DFT results

Compound & Symmetry & System & experiment & Functional & Result \\
\hline
spinel MgGa2O4 & Fd-3m & at 1.5 GPa & MgGa2O4 (spinel, Fd-3m) at ambient pressure: a = 8.28 Å (polycrystal), density 5.298 g/cm³ (X-ray density) & DFT (PBEsol) & lattice parameter a 8.342 Å; ρ$_{calc}$ 5.212 g/cm3; average nearest-neighbor distance ⟨d$_{NN}$⟩ 1.974 Å \\
B2 Fe1 Mn1 & P2$_{1}$/m & - & - & DFT (PBEsol) & lattice parameter a 4.023 Å; cell length b 2.949 Å; unit-cell parameter c 5.344 Å; ρ$_{calc}$ 6.936 g/cm3; average nearest-neighbor distance ⟨d$_{NN}$⟩ 1.961 Å; β (conventional cell) 90.06 deg \\
SnSi4C5 & I-4 & - & - & DFT (PBEsol) & lattice parameter a 7.081 Å; unit-cell parameter c 4.495 Å; ρ$_{calc}$ 4.290 g/cm3; average nearest-neighbor distance ⟨d$_{NN}$⟩ 1.913 Å \\
Co1 Mn1 Ni2 & Pmmm & -1% uniaxial strain along [001] & - & DFT (PBEsol) & lattice parameter a 2.460 Å; cell length b 3.524 Å; unit-cell parameter c 4.891 Å; ρ$_{calc}$ 9.058 g/cm3; average nearest-neighbor distance ⟨d$_{NN}$⟩ 2.422 Å; minimum first-shell distance around Co 2.446 Å \\
Hg5 S1 Te4 & R3m & - & - & DFT (PBE) & lattice parameter a 4.621 Å; unit-cell parameter c 56.52 Å; ρ$_{calc}$ 7.367 g/cm3; average nearest-neighbor distance ⟨d$_{NN}$⟩ 2.794 Å \\
Au1 Co1 Ge1 Si1 & Pmn2$_{1}$ & -1.2% biaxial strain in the (010) plane & - & DFT (PBEsol) & lattice parameter a 3.528 Å; cell length b 5.558 Å; unit-cell parameter c 5.908 Å; ρ$_{calc}$ 10.22 g/cm3; average nearest-neighbor distance ⟨d$_{NN}$⟩ 2.365 Å; minimum first-shell distance around Au 2.364 Å \\
Gd1 Mo4 Si2 & P4$_{2}$/mnm & - & - & PBE+U & lattice parameter a 7.438 Å; unit-cell parameter c 4.342 Å \\
Co10 Gd1 La1 & Pmmm & - & - & PBE+U & lattice parameter a 3.938 Å; cell length b 4.985 Å; unit-cell parameter c 8.697 Å \\
Ta2CN & P3m1 & -1% biaxial strain in the (0001) plane & - & DFT (r2SCAN) & lattice parameter a 3.219 Å; unit-cell parameter c 5.940 Å; ρ$_{calc}$ 12.08 g/cm3; average nearest-neighbor distance ⟨d$_{NN}$⟩ 2.036 Å; minimum first-shell distance around C 2.040 Å; d$_{max}$ from C to its first coordination shell 2.067 Å \\
HfTi3N2 & Pmn21 & +2.4% biaxial strain in the (001) plane & - & DFT (r2SCAN) & lattice parameter a 3.158 Å; cell length b 10.32 Å; unit-cell parameter c 4.935 Å; ρ$_{calc}$ 7.232 g/cm3; average nearest-neighbor distance ⟨d$_{NN}$⟩ 2.114 Å; minimum first-shell distance around Ti 2.077 Å \\
wurtzite CdS & P63mc & -1.6% biaxial strain in the (0001) plane & unstrained CdS (greenockite, hexagonal, P63mc): density 4.82 g/cm³; unstrained CdS (wurtzite, P63mc): a = 4.135, c = 6.749 Å (from (10-10) surface unit mesh, LEED intensity analysis) & DFT (PBE) & lattice parameter a 4.133 Å; unit-cell parameter c 6.931 Å; ρ$_{calc}$ 4.679 g/cm3; average nearest-neighbor distance ⟨d$_{NN}$⟩ 2.551 Å; minimum first-shell distance around Cd 2.551 Å; d$_{max}$ from Cd to its first coordination shell 2.564 Å \\
Ge2 Pd1 Pt3 Si2 & Pm & +1.6% uniaxial strain along [001] & - & DFT (r2SCAN) & lattice parameter a 5.675 Å; cell length b 3.602 Å; unit-cell parameter c 6.188 Å; ρ$_{calc}$ 11.72 g/cm3; average nearest-neighbor distance ⟨d$_{NN}$⟩ 2.437 Å; minimum first-shell distance around Ge 2.487 Å \\
Hf3 Nb1 O8 & Amm2 & - & - & DFT (PBEsol) & lattice parameter a 3.550 Å; cell length b 7.091 Å; unit-cell parameter c 10.18 Å; ρ$_{calc}$ 9.802 g/cm3; average nearest-neighbor distance ⟨d$_{NN}$⟩ 2.048 Å; minimum first-shell distance around Hf 2.047 Å \\
Co1 K1 Pb4 Rb2 & Pmmn & - & - & DFT (PBE) & lattice parameter a 6.898 Å; cell length b 14.35 Å; unit-cell parameter c 6.480 Å \\
As1 Ga1 Sc1 V1 & Pmn2$_{1}$ & at 12 GPa & - & DFT (PBEsol) & lattice parameter a 3.636 Å; cell length b 6.502 Å; unit-cell parameter c 5.026 Å; ρ$_{calc}$ 6.724 g/cm3; average nearest-neighbor distance ⟨d$_{NN}$⟩ 2.492 Å; minimum first-shell distance around As 2.486 Å \\
Ba1 Se3 Zr1 & Pnma & - & - & DFT (r2SCAN) & lattice parameter a 9.162 Å; cell length b 4.055 Å; unit-cell parameter c 15.03 Å; ρ$_{calc}$ 5.537 g/cm3; average nearest-neighbor distance ⟨d$_{NN}$⟩ 2.787 Å \\